Computed values

r2SCAN+rVV10 gives orthorhombic CuMoRb$_{2}$Se$_{4}$ (Fddd, no. 70) a nearest-neighbour Mo–Se distance of 2.38 Å, a nearest-neighbour Cu–Se distance of 2.42 Å and a nearest-neighbour Rb–Se distance of 3.51 Å. r2SCAN+rVV10 predicts that Cs3Ag2I7 (I4/mmm) has a nearest-neighbour Ag–I distance of 2.89 Å and a nearest-neighbour Cs–I distance of 3.80 Å. r²SCAN predicts that monoclinic Bi$_{2}$NpO$_{8}$Tl (C2/m, no. 12) has a nearest-neighbour Np–O distance of 1.88 Å, a nearest-neighbour Tl–O distance of 2.02 Å and a nearest-neighbour Bi–O distance of 2.13 Å. r²SCAN predicts that cubic BaKPb$_{4}$ (F$\bar{4}$3m, no. 216) has a Pb–Pb nearest-neighbor distance of 3.33 Å, a nearest-neighbour Ba–Pb distance of 3.93 Å and a nearest-neighbour K–Pb distance of 3.93 Å. r2SCAN+rVV10 gives orthorhombic F$_{2}$OTi (C222$_{1}$, no. 20) a nearest-neighbour Ti–O distance of 1.78 Å and a nearest-neighbour Ti–F distance of 1.89 Å. r2SCAN+rVV10 predicts that triclinic C$_{20}$H$_{22}$N$_{2}$NiO$_{10}$S$_{2}$ (P$\bar{1}$, no. 2) has a nearest-neighbour H–O distance of 0.98 Å, a nearest-neighbour H–C distance of 1.08 Å, a nearest-neighbour N–C distance of 1.34 Å, a C–C nearest-neighbor distance of 1.37 Å, a nearest-neighbour O–S distance of 1.46 Å and a nearest-neighbour N–Ni distance of 2.03 Å. r²SCAN predicts that K3V5S10 (P1) has a nearest-neighbour V–S distance of 2.31 Å and a nearest-neighbour K–S distance of 3.04 Å. r²SCAN predicts that tetragonal CrRhV$_{2}$ (P4/mmm, no. 123) has a nearest-neighbour V–Cr distance of 2.60 Å and a nearest-neighbour V–Rh distance of 2.60 Å. r2SCAN+rVV10 predicts that monoclinic C$_{16}$H$_{13}$ClO$_{2}$ (P2$_{1}$, no. 4) has a nearest-neighbour H–O distance of 0.99 Å, a nearest-neighbour C–H distance of 1.08 Å, a C–C nearest-neighbor distance of 1.34 Å, a nearest-neighbour C–O distance of 1.37 Å and a nearest-neighbour C–Cl distance of 1.74 Å. r2SCAN+rVV10 gives tetragonal Ga$_{2}$GeTe (I$\bar{4}$2d, no. 122) a nearest-neighbour Ga–Ge distance of 2.43 Å and a nearest-neighbour Ga–Te distance of 2.73 Å. r²SCAN predicts that FeIr2 (Cmcm) has a nearest-neighbour Fe–Ir distance of 2.64 Å. r²SCAN predicts that hexagonal Sn$_{6}$Ta$_{6}$Y (P6/mmm, no. 191) has a Ta–Ta nearest-neighbor distance of 2.87 Å, a nearest-neighbour Ta–Sn distance of 2.91 Å and a nearest-neighbour Y–Sn distance of 3.16 Å. r2SCAN+rVV10 gives LaGaSe2 (Pmc21) a nearest-neighbour Ga–Se distance of 2.48 Å and a nearest-neighbour La–Se distance of 3.08 Å. r2SCAN+rVV10 predicts that Sr5As4 (Cmce) has an As–As nearest-neighbor distance of 2.54 Å and a nearest-neighbour Sr–As distance of 3.11 Å. r²SCAN gives tetragonal AlMnRuTa (P4mm, no. 99) a nearest-neighbour Ru–Al distance of 2.63 Å, a nearest-neighbour Mn–Al distance of 2.64 Å and a nearest-neighbour Ta–Mn distance of 2.67 Å. r2SCAN+U predicts that orthorhombic Ba$_{2}$CeNiO$_{5}$ (Cmc2$_{1}$, no. 36) has a nearest-neighbour Ni–O distance of 1.92 Å, a nearest-neighbour Ce–O distance of 2.12 Å and a nearest-neighbour Ba–O distance of 2.62 Å. r²SCAN gives orthorhombic Ge$_{3}$Ir$_{2}$Mo (Pmc2$_{1}$, no. 26) a nearest-neighbour Ir–Ge distance of 2.42 Å and a nearest-neighbour Mo–Ge distance of 2.59 Å. r2SCAN+rVV10 predicts that monoclinic Br$_{2}$Cl$_{4}$K$_{2}$Pu (C2/m, no. 12) has a nearest-neighbour Pu–Cl distance of 2.59 Å, a nearest-neighbour Pu–Br distance of 2.75 Å and a nearest-neighbour K–Cl distance of 3.19 Å. r2SCAN+rVV10 gives monoclinic PdSe$_{2}$Zr (P2$_{1}$/c, no. 14) a nearest-neighbour Pd–Se distance of 2.50 Å and a nearest-neighbour Zr–Se distance of 2.66 Å. r²SCAN predicts that tetragonal Eu$_{2}$O$_{5}$PdRa (P4/mbm, no. 127) has a nearest-neighbour Pd–O distance of 2.00 Å, a nearest-neighbour Eu–O distance of 2.29 Å and a nearest-neighbour Ra–O distance of 2.97 Å. r²SCAN predicts that orthorhombic Mo$_{3}$NbV (Cmcm, no. 63) has a nearest-neighbour V–Mo distance of 2.68 Å, a Mo–Mo nearest-neighbor distance of 2.71 Å and a nearest-neighbour Nb–Mo distance of 2.72 Å. r²SCAN gives trigonal BBa$_{2}$ClO$_{3}$ (P$\bar{3}$m1, no. 164) a nearest-neighbour B–O distance of 1.39 Å, a nearest-neighbour Ba–O distance of 2.57 Å and a nearest-neighbour Ba–Cl distance of 3.27 Å. r2SCAN+U predicts that tetragonal Mg$_{6}$O$_{8}$VZn (P4/mmm, no. 123) has a nearest-neighbour Zn–O distance of 2.09 Å, a nearest-neighbour Mg–O distance of 2.11 Å and a nearest-neighbour V–O distance of 2.12 Å. r²SCAN predicts that Ni6IrPt (P4/mmm) has a nearest-neighbour Ni–Ir distance of 2.54 Å, a Ni–Ni nearest-neighbor distance of 2.54 Å and a nearest-neighbour Ni–Pt distance of 2.55 Å. r²SCAN predicts that orthorhombic Cd$_{2}$O$_{3}$Sr (Immm, no. 71) has a nearest-neighbour Cd–O distance of 2.31 Å and a nearest-neighbour Sr–O distance of 2.47 Å. r²SCAN gives Cu7Ag (R-3m) a Cu–Cu nearest-neighbor distance of 2.51 Å and an Ag–Ag nearest-neighbor distance of 2.61 Å. r²SCAN predicts that rhombohedral GaRhSc$_{4}$Zn$_{2}$ (R$\bar{3}$m, no. 166) has a nearest-neighbour Sc–Rh distance of 2.79 Å, a nearest-neighbour Sc–Zn distance of 2.81 Å and a nearest-neighbour Sc–Ga distance of 2.88 Å. r²SCAN gives CsOCN (Ima2) a nearest-neighbour C–N distance of 1.19 Å, a nearest-neighbour C–O distance of 1.22 Å and a nearest-neighbour Cs–O distance of 3.24 Å. r²SCAN predicts that tetragonal Bi$_{2}$CCa$_{2}$Sc$_{2}$ (I4/mmm, no. 139) has a nearest-neighbour Sc–C distance of 2.30 Å, a nearest-neighbour Ca–C distance of 2.58 Å and a nearest-neighbour Sc–Bi distance of 3.16 Å. r2SCAN+U predicts that rhombohedral Ba$_{2}$FeO$_{6}$W (R$\bar{3}$m, no. 166) has a nearest-neighbour W–O distance of 1.92 Å, a nearest-neighbour Fe–O distance of 2.05 Å and a nearest-neighbour Ba–O distance of 2.82 Å. r²SCAN gives MgTi4S8 (R-3m) a nearest-neighbour Ti–S distance of 2.44 Å and a nearest-neighbour Mg–S distance of 2.53 Å. r2SCAN+rVV10 gives cubic In$_{2}$MgSe$_{4}$ (Fd$\bar{3}$m, no. 227) a nearest-neighbour Mg–Se distance of 2.58 Å and a nearest-neighbour In–Se distance of 2.75 Å.